Calculated properties

4H-SiC, sulfur-vacancy pair (S_C–V_C), 4H polytype, charge +1, Cs symmetry by PBEsol at r2SCAN's lattice → average distance between the defect S atom and 3 neighboring Si atoms 2.165 angstrom